Simulation summary

r2SCAN+rVV10 predicts that SrN2I2 [C2/m, no. 12] has a m_e* of 0.84 mₑ.
r2SCAN predicts that CuAl5Se8 [F-43m] has a m_e* of 0.19 mₑ.
r2SCAN+rVV10 predicts that CeTlS2 [R-3m, no. 166] has a m_e* of 5.20 mₑ.
r2SCAN predicts that NaCl-type CsF has a m_e* of 0.45 mₑ.
r2SCAN gives MgZn3S4 [P-43m] a m_e* of 0.22 mₑ.
r2SCAN+rVV10 gives C10H12Br2O2 [P-1] a m_e* of 2.10 mₑ.
r2SCAN predicts that Y2CrO6 [C2/c] has a m_e* of 6.40 mₑ.
r2SCAN+rVV10 predicts that In2AlAsSe3 [Cm] has a m_e* of 0.16 mₑ.
r2SCAN+rVV10 gives C13H15ClO [P-1] a m_e* of 5.70 mₑ.
r2SCAN+U gives Co3BiO8 [C2/m, no. 12] a m_e* of 1.40 mₑ.
r2SCAN predicts that PbNa3F7 [Cm, no. 8] has a m_e* of 0.93 mₑ.
r2SCAN+rVV10 gives Na2Rb3Cl3F2 [I4/mmm, no. 139] a m_e* of 0.47 mₑ.
r2SCAN gives SnMgP2O7 [P2_1/c, no. 14] a m_e* of 2.70 mₑ.
r2SCAN predicts that CsPt(HF2)F4 [C2] has a m_e* of 7.50 mₑ.
r2SCAN+U gives CrSrP2O7 [P2_1/c, no. 14] a m_e* of 12.00 mₑ.
r2SCAN+U+rVV10 gives FeAgNaBr5 [C2/c, no. 15] a m_e* of 10.00 mₑ.